First-principles data

[transition-state theory on RPBE//r²SCAN+rVV10] otherwise H-passivated Si(001)-(2 × 1) surface, reaction Si2Cl6(g) → Si2Cl5* + Cl* (dissociative adsorption) at the two atoms of one dimer (bare Si and bare Si), in-plane supercell area of 2.36 nm² (remark: r2SCAN+rVV10 missed its lab check on barriers): log10 reaction rate (s⁻¹ per free site, from the gas, 1 Torr, 400 °C) = -9.3, log10 reaction rate (s⁻¹ per free site, from the gas, 1 Torr, 600 °C) = -7.2, log10 reaction rate (s⁻¹ per free site, from the gas, 1 Torr, 800 °C) = -5.8, log10 reaction rate (s⁻¹ per free site, from the gas, 1 Torr, 1000 °C) = -4.8